| formula | space group | case | theory | result |
|---|---|---|---|---|
| KLi3H8N4 | I-4, #82 | - | vdW-DF-C09 | electron effective mass 0.55 electron masses |
| BaPbTi2O6 | I4mm, #107 | -0.8% isotropic strain within the (001) plane | DFT-PBEsol | strain normal to the (001) plane 1.802 % |
| PdSb3 | Im-3, #204 | - | optB86b-vdW | calculated band gap 0.00 eV |
| zinc-blende BeO | - | - | DFT-PBE | energy relative to the P42/mnm structure -4.55 meV/atom |